Calculated properties

At the r2SCAN+rVV10 level, Ca5SnCl12 (#12) shows an average Bader charge of Ca of 1.60 e, an average Bader charge of Sn of 1.34 e and an average Bader charge of Cl of -0.78 e.